compound; symmetry; case; method; remark; result
IrPt4Pd3; I4/mmm; -; PET-OMat-S (machine-learned potential); without LO-TO splitting; highest zone-center phonon 202 cm⁻¹
SrPtO3; Cmcm, orthorhombic; neutral Vac_O center (4-fold site), 30-atom host supercell, chemical potentials taken from the elemental phases; HSE06; doubtful: it includes the strain energy of another functional's geometry; formation energy 2.9 eV
SC16 gallium(III) arsenide; -; Be_Ga center, 1 out of 32; r2SCAN; -; substitution energy 0.5 eV
Mg2ZnO3; Cmmm, orthorhombic; Au_Mg center (site 1 of 3), 1 out of 16; r2SCAN; -; "calculated widest gap near the Fermi level 1.097 eV; calculated gap between filled and empty levels 1.097 eV"
PdPbF6; R-3m, rhombohedral; (11-20) slab, 7.3 Å thick; HSE06; -; ionization energy 10.0 eV
ZrTa2Si2; P4/mbm, tetragonal; (101) slab, 9.3 Å thick; r²SCAN+D3(BJ)-ATM+SOC; doubtful: it includes the strain energy of another functional's geometry; surface energy 2.9 J/m²
CaCuSb; P6_3/mmc, hexagonal; -; PBEsol; doubtful: the average over energy may be far from the value at the Fermi level itself, and can even change the other way; density of states within about 0.4 eV of the Fermi level 0.170 states/eV per atom
ScTaPd6; P4/mmm, tetragonal; -; r2SCAN; -; "lattice constant a 3.951 Å; lattice constant c 7.932 Å; density 11.59 g/cm³; mean distance to the nearest neighbour 2.765 Å; mean distance from Ta to its 12 nearest neighbours 2.768 Å"
CaTi2Ir2; I4/mmm, tetragonal; -; MACE-MPA-0 (machine-learned potential); -; volume 20 Å³ per atom
IrRhZnSn; -; (110)-oriented slab, film thickness ~9 Å; v2-sregTM; -; density of states within about 0.2 eV of the Fermi level 0.551 states/eV per atom
Ta3Mn3Co3AlGa2; Imm2; -; PBEsol; -; "shear modulus (Hill average) 120.7 GPa; Young's modulus (Hill average) 308.6 GPa; highest zone-centre vibration of the computed cell 349.2 cm⁻¹; energy of mixing from TaMnCoGa and TaMnCoAl in the F-43m structure -0.828 meV/atom; Poisson's ratio (Hill average) 0.279; longitudinal speed of sound in a polycrystal 5.850 km/s"
Y2Ni3ZnGa4; P-4m2, tetragonal; -; r2SCAN; -; "lattice constant a 4.037 Å; lattice constant c 10.09 Å"
NbW4; C2/m, monoclinic; -; PET-OMAD-S (machine-learned potential); -; formation energy 0.0 eV per atom
SrCoO6At; P312, trigonal; -; PBEsol; -; lowest optical phonon at the zone centre (negative if imaginary) 119.8 cm⁻¹
NbRh8; I4/mmm, tetragonal; -; PBEsol; -; calculated band gap 0.0 eV
Zn3Sn2O7; Cmc2_1, orthorhombic; Mg_Zn center (site 2 of 2), 1 out of 12; PBEsol; -; substitution energy -2.7 eV